{"compound": "cleavage of Si-O in Si(OH)₃-OB(OH)₂ (cluster model for borosilicate glass) by HF₂⁻/NH₄⁺ in aqueous media", "system": "microsolvated by 3 additional H2O, c(preassociated etchant) = 1 mol/L, associative path", "method": "LC-ωPBE-D3(BJ)/SMD//B3LYP-D4", "remark": "this method missed its lab check", "Gibbs free energy of the product complex relative to the separated reactants at 25 °C [kJ mol⁻¹]": 10.4}
{"compound": "monoclinic HfO₂", "system": "N incorporated on the O sublattice neighboring S incorporated on the O sublattice (N_O–S_O), charge 0, spin 1/2, on the O site with 4 Hf at a mean 2.20 Å and the O site with 3 Hf at a mean 2.08 Å, about C1 symmetry, nucleus: Hf with 5 O at 2.06 to 2.25 Å, 1 N at 2.18 Å and 1 S at 2.59 Å, 2.18 Å from the atom with the most spin", "method": "DD-PBE0 on HSE06 geometries", "remark": "this charge is never the stable one; the isotropic part lacks core polarization", "isotropic component of the ¹⁷⁷Hf hyperfine tensor [MHz]": -18.0, "dipolar ¹⁷⁷Hf hyperfine coupling constant T (A∥ = a_iso + 2T) [MHz]": 2.04}
{"compound": "alpha-Al₂O₃", "system": "Hf incorporated on the Al sublattice neighboring the Al vacancy (Hf_Al–V_Al), charge -3, spin 1/2, about C1 symmetry, nucleus: Al with 6 O at 1.85 to 2.01 Å, 3.62 Å from the atom with the most spin", "method": "DD-PBE0 on HSE06 geometries", "remark": "the isotropic part lacks core polarization", "²⁷Al Fermi contact coupling A_iso [MHz]": 28.7, "b(²⁷Al) = (A∥ − A_iso)/2 [MHz]": 1.49}
{"compound": "pristine Co(0001)", "system": "surface Co atom (bonded to 9 Co, and to C and Al of the adsorbate; 0.1 Å above the adsorbate-free surface's top heavy atom) beside the adsorbed product of the step AlMe* → Al* + Me* (earlier: AlMe3 monomer dissociates at its bond to Me, then the fragment gives Me to the face), surface coverage 1.19 nm⁻²", "method": "r²SCAN ΔSCF on r²SCAN+rVV10 geometries", "remark": "its lab check passed, but had no case like this; its calibration, in a metal, may not carry over; the product may have lower forms; about the mean of a spin-split line", "Co 2p3/2 core-level binding energy relative to EF (calibrated against one experimental peak) [eV]": 778.31}